According to r2SCAN, near-interfacial H_i defect in an a-Al2O3/a-InGa3Zn2O8 stack (site in a-InGa3Zn2O8 at 3.0 Å from interface no. 2, bound to 1 O in the +1 state and to 1 Ga plus 1 In in the -1 state) (remark: one site in one model; one charge is only metastable; not converged with the cell's size; its depth differs with its charge; the same calculation in HSE06 missed its lab check) has a +1/-1 trap level above the valence band edge of amorphous InGa3Zn2O8 of 2.81 eV.

According to r2SCAN, an O vacancy with 2 neighboring O replaced by 2 N, near the a-HfO2/a-InGa3Zn2O8 interface (z = 0.2 Å into amorphous HfO2, with z = 0 at interface 1) (remark: one site in one model; a metastable level in HSE06; the glass itself may hold the carrier; the same calculation in HSE06 missed its lab check) has a +1/0 trap level above the valence band edge of amorphous InGa3Zn2O8 of 1.04 eV.